Computed values

Crystal	Symmetry	System	Method	Remark	Result
hydrogenated amorphous silicon carbonitride (SiCN:H) with 39% H (modelled as Si36N22C28H54)	-	reaction Si-H + HF → Si-F + H2 of one molecule with one Si-H bond, at one 1.49 Å bond picked for a low transition state, with the attacked Si bonded to 1 H, 2 N and 1 C, and the leaving H to 1 Si	PBE0-D3(BJ) on r2SCAN+rVV10 geometries	barely checked against measurements; the glass is a bond-switching model; other bonds change too; probably about 0.2 eV too low, to judge by coupled cluster on molecules; the highest of 2 saddles	ΔE‡ (relative to the separated gas molecule and glass) 0.75 eV; reaction barrier measured from the molecule's most stable state beside the bond 1.09 eV
the reaction Ti(HN(CH3)2)(NH)* → Ti(NH)* + HN(CH3)2* on N/Ti-terminated TiN(100)	-	-	r2SCAN+rVV10//rev-vdW-DF2	this method puts whole depositions too far uphill	ΔrE for separately adsorbed species 0.46 eV
gas-phase DEA reaction MoOCl3 + e⁻ → MoOCl2⁻ + Cl	-	-	CCSD(T)//ωB97X-D3(BJ)	not checked against measurements; some of this molecule's thresholds have a large triples correction	0 K thermochemical threshold energy 1.13 eV
AlH2I adsorbed on Mo(110)	-	-	rev-vdW-DF2	this method missed its lab check; a bond is so stretched that an adsorbate may be little more than its pieces	binding energy to the surface (negative if bound) -3.75 eV; ΔEf (vs. Al(s), HI(g), H2(g)) -3.80 eV
a-SiOC (9 at.% C, H-free, Si42C10O64 supercell)	-	one Ne atom, at the migration bottleneck of one glass model, inside a ring with 6 Si, 1 C and 5 O members, centred 1.73 Å from the nearest atom before gas insertion, tightest contact 2.27 Å from guest Ne to host O	r2SCAN on r2SCAN+rVV10 geometries	not checked against measurements; the glass is a bond-switching model	energy barrier for permeation from the gas phase to the highest saddle point on the most favourable path through the glass 1.23 eV; Ea for diffusion (highest transition state on the easiest route through the glass vs. the most stable site) 1.29 eV
LuRu	No. 221	(001) single crystal, in-plane transport perpendicular to [100], fully diffuse surface scattering (p = 0)	r2SCAN + a Boltzmann size-effect model	not checked against measurements; its bulk resistivity comes from a calculation that missed its lab check	ρ_film (5 nm, 295 K) 11.4 μΩ cm; ρ_film (10 nm, 295 K) 9.24 μΩ cm; ρ_film (20 nm, 295 K) 8.08 μΩ cm
amorphous Si3N4 with 4.3 NH2 and 4.3 NH per nm²	-	reaction [C4H7O2]* + MoO2Cl2 → Cl* + [C4H7O2]MoO2Cl at a full inhibitor layer of butanoic acid (bound by nPrCOOH + NH2* → C4H7O2* + NH3; 4.3 per nm²), 1.16 nm² cell, gas at 10 Pa	transition-state theory on r2SCAN+rVV10	not checked against measurements; a higher saddle may lie on the way; from a constrained structure, not a true saddle; its edge-sharing tetrahedra may be unusually reactive; one patch of a glass that a learned potential made; other bonds change too; the slab has a lower form; the true top may be higher; with estimated vibrations	log10(A / s⁻¹) for the reaction from the adsorbed state at 400 °C 13.2; log10 of the first-order rate constant for reaction of the adsorbed species, in s⁻¹, at 400 °C -12.2
the reaction Ru(C2H5)Cp(CO)2* + H* → Ru(C2H5)(CO)2* + CpH* on Ru(0001) precovered with 7.5 H per nm²	-	1.59 nm² cell	r2SCAN+rVV10//rev-vdW-DF2	the same calculation in rev-vdW-DF2 missed its lab check on clean surfaces' barriers; a lower path, on which other bonds change too, may exist; DFT didn't follow the whole path	ΔE‡ from the separately adsorbed reactants 1.67 eV
amorphous phase of InGaZnO4 (270 K/ps quench)	-	Zn atom (bonded to 5 O; 3.46 Å from the defect) at an O vacancy holding one H (charge +1; as H on metal; the missing O was bonded to 2 In and 2 Zn; nearest metals Zn at 2.0 Å, Zn at 2.0 Å, In at 2.1 Å, Zn at 3.2 Å and Ga at 3.3 Å)	LAK on r2SCAN geometries	such values missed their lab check; a learned potential made the glass; includes a lasting rearrangement of the glass	QCC C_Q for Zn-67 -16.3 MHz
gas-phase dissociative ionization e⁻ + Ru(allyl)I(CO)2 → RuI(CO)2 + allyl⁺ + 2 e⁻	-	-	B2GP-PLYP-D3(BJ)//ωB97X-D3(BJ)	not checked against measurements	0 K thermochemical threshold energy 10.68 eV
Cu_2 cluster on a 1T-HfS2 monolayer	-	minimum-energy surface-parallel geometry	r2SCAN+rVV10	-	r_min(Cu-Cu) within the cluster 2.43 angstrom; nearest-neighbor distance to a surface S atom 2.16 angstrom; total Bader charge of the cluster 0.90 e; net Hirshfeld spin moment of the cluster 0.0 Bohr magnetons; metal–support adhesion energy of the whole cluster, with the free cluster held in its adsorbed shape (positive if bound) 3.13 eV
amorphous Al2O3 film surface with an areal OH density of 7.2/nm²	-	reaction Mo(CO)6 → Mo(CO)5* + CO at a full inhibitor layer of butyl(dimethylamino)dimethylsilane (bound by SiMe2(nBu)(NMe2) + H* → SiC6H15* + C2H7N; 2.7 per nm²), 1.11 nm² periodic slab, gas held at 10 Pa	transition-state theory on HSE06-D3(BJ)//r2SCAN+rVV10	not checked against measurements; from a constrained structure, not a true saddle; one patch of a glass that a learned potential made; the slab has a lower form; with estimated vibrations	Arrhenius activation energy of the reaction from the adsorbed state at 250 °C 6.13 eV; log10 of the first-order rate constant for reaction of the adsorbed species, in s⁻¹, at 250 °C -46.8; log10 of the reactive uptake coefficient at 250 °C -59.5